Computed values

bare (110) face of molybdenum, ethanethiol adsorbed, lateral cell area: 1.12 nm² by transition-state theory on rev-vdW-DF2//r2SCAN+rVV10 (remark: this method missed its lab check on desorption) => Arrhenius activation energy for molecular desorption (250 °C) 1.64 eV, 150 °C rate constant for desorption as the intact molecule, as log10(k/s⁻¹) -2.2, 250 °C rate constant for desorption as the intact molecule, as log10(k/s⁻¹) 1.5, 350 °C rate constant for desorption as the intact molecule, as log10(k/s⁻¹) 4.0, 450 °C rate constant for desorption as the intact molecule, as log10(k/s⁻¹) 5.8
bare (0001) face of ruthenium, HfCl4 adsorbed on a full inhibitor layer of HCOOH (bound by HCOOH → CHO2* + ½ H2; 7.6 per nm²), lateral cell area: 1.57 nm² by transition-state theory on rev-vdW-DF2//r2SCAN+rVV10 (remark: not checked against measurements; with estimated vibrations) => Arrhenius activation energy for molecular desorption (250 °C) 0.65 eV, 150 °C rate constant for desorption as the intact molecule, as log10(k/s⁻¹) 9.9, 250 °C rate constant for desorption as the intact molecule, as log10(k/s⁻¹) 11.4, 350 °C rate constant for desorption as the intact molecule, as log10(k/s⁻¹) 12.4
β-Si$_{3}$N$_{4}$(0001) surface terminated with 6.0 OH nm⁻² and 6.0 NH nm⁻², (ethylcyclopentadienyl)(pyrrolyl)ruthenium adsorbed, lateral cell area: 1.50 nm² by transition-state theory on optB88-vdW//r2SCAN+rVV10 (remark: not checked against measurements; the slab has a lower form) => Arrhenius activation energy for molecular desorption (250 °C) 1.11 eV, 150 °C rate constant for desorption as the intact molecule, as log10(k/s⁻¹) 5.0, 250 °C rate constant for desorption as the intact molecule, as log10(k/s⁻¹) 7.5, 350 °C rate constant for desorption as the intact molecule, as log10(k/s⁻¹) 9.2, 450 °C rate constant for desorption as the intact molecule, as log10(k/s⁻¹) 10.5
methylated a-SiO$_{2}$ (SiOCH model) with 2.8 Si-CH$_{3}$ and 1.4 OH per nm², FC6H4NH2 adsorbed, lateral cell area: 1.45 nm² by transition-state theory on optB88-vdW//r2SCAN+rVV10 (remark: not checked against measurements; one patch of a glass that a learned potential made; the slab may have a lower form) => Arrhenius activation energy for molecular desorption (250 °C) 1.04 eV, 150 °C rate constant for desorption as the intact molecule, as log10(k/s⁻¹) 5.4, 250 °C rate constant for desorption as the intact molecule, as log10(k/s⁻¹) 7.8, 350 °C rate constant for desorption as the intact molecule, as log10(k/s⁻¹) 9.4, 450 °C rate constant for desorption as the intact molecule, as log10(k/s⁻¹) 10.5
bare (110) face of tungsten, Mo(CO)6 adsorbed on a full inhibitor layer of 1,2,4-triazole (bound by triazole → C2H3N3*; 2.7 per nm²), lateral cell area: 1.48 nm² by transition-state theory on optB88-vdW//r2SCAN+rVV10 (remark: not checked against measurements; with estimated vibrations) => Arrhenius activation energy for molecular desorption (250 °C) 0.88 eV, 150 °C rate constant for desorption as the intact molecule, as log10(k/s⁻¹) 9.0, 250 °C rate constant for desorption as the intact molecule, as log10(k/s⁻¹) 11.1, 350 °C rate constant for desorption as the intact molecule, as log10(k/s⁻¹) 12.4
a-HfO$_{2}$ slab with 6.7 surface OH per nm², dimethylbis(methylcyclopentadienyl)hafnium adsorbed on a full inhibitor layer of butanethiol (bound by BuSH + OH* → C4H9S* + H2O; 3.3 per nm²), lateral cell area: 1.19 nm² by transition-state theory on ωB97M-V//r2SCAN+rVV10 (remark: not checked against measurements; one patch of a glass that a learned potential made; with estimated vibrations) => Arrhenius activation energy for molecular desorption (250 °C) 0.85 eV, 150 °C rate constant for desorption as the intact molecule, as log10(k/s⁻¹) 8.3, 250 °C rate constant for desorption as the intact molecule, as log10(k/s⁻¹) 10.2, 350 °C rate constant for desorption as the intact molecule, as log10(k/s⁻¹) 11.5
pristine TiN(100), bis(ethylbenzene)molybdenum adsorbed on a full inhibitor layer of acetylacetone (enol) (bound by Hacac → C5H7O2* + ½ H2; 3.4 per nm²), lateral cell area: 1.78 nm² by transition-state theory on r2SCAN+rVV10 (remark: not checked against measurements; with estimated vibrations) => Arrhenius activation energy for molecular desorption (250 °C) 0.56 eV, log10 of the frequency factor for molecular desorption in s⁻¹ at 250 °C 18.4, 150 °C rate constant for desorption as the intact molecule, as log10(k/s⁻¹) 11.7, 250 °C rate constant for desorption as the intact molecule, as log10(k/s⁻¹) 13.0
a-Al$_{2}$O$_{3}$ slab with 7.2 surface OH per nm², bis(cyclopentadienyl)dihydridomolybdenum adsorbed on a full inhibitor layer of (dimethylamino)trimethylsilane (bound by SiMe3(NMe2) + H* → SiC3H9* + C2H7N; 2.7 per nm²), lateral cell area: 1.11 nm² by transition-state theory on rev-vdW-DF2//r2SCAN+rVV10 (remark: not checked against measurements; one patch of a glass that a learned potential made; the slab has a lower form; with estimated vibrations) => Arrhenius activation energy for molecular desorption (250 °C) 0.48 eV, 150 °C rate constant for desorption as the intact molecule, as log10(k/s⁻¹) 11.3, 250 °C rate constant for desorption as the intact molecule, as log10(k/s⁻¹) 12.5
bare (111) face of copper, RuO4 adsorbed on a full inhibitor layer of 2,2,6,6-tetramethyl-3,5-heptanedione (enol) (bound by Hthd → C11H19O2* + ½ H2; 1.3 per nm²), lateral cell area: 1.48 nm² by transition-state theory on optB88-vdW//r2SCAN+rVV10 (remark: not checked against measurements; the inhibitors move aside, over an unknown barrier; with estimated vibrations) => Arrhenius activation energy for molecular desorption (250 °C) 3.21 eV, 150 °C rate constant for desorption as the intact molecule, as log10(k/s⁻¹) -21.2, 250 °C rate constant for desorption as the intact molecule, as log10(k/s⁻¹) -13.9, 350 °C rate constant for desorption as the intact molecule, as log10(k/s⁻¹) -8.9